Calculations on anatase-type TiO2 ((100) film at +0.5% biaxial strain, space group Imma) with r2SCAN+rVV10 (remark: not checked against measurements) yield an average length of the bonds to titanium of 1.948 Å, a shortest nearest-neighbour bond length at Ti sites of 1.925 Å, a Ti-site ECoN of 6, a Δr_max(Ti) from the ideal site of 0.01 Å and a Δr_max(O) from the ideal site of 0.01 Å.
Calculations on GaN, layered hexagonal, buckling suppressed by constraint, Si dopant on 18.8% and compensating V_cation on 6.25% of cation sites (stress-free, one quasi-random Ga36Si9N48 cell) with r2SCAN (remark: not checked against measurements) yield a relative energy (wurtzite phase = 0) of 427.9 meV per formula unit.
Calculations on the reaction SiCl3N(CH3)2* → N(CH3)2* + SiCl3* on Si-terminated C54-TiSi2(111) with RPBE//rev-vdW-DF2 (remark: only an estimate, as no saddle converged; the reactant is unbound in this method, so this means little) yield an activation barrier relative to the adsorbed reactant of 1.64 eV.
With PBEsol, we obtain for rock salt AlN with Li on 4.17% of the cation sites and Ti on 8.33% of the cation sites (stress-free, one quasi-random Al42Ti4Li2N48 cell) (remark: not checked against measurements) a cell length a of 4.070 Å.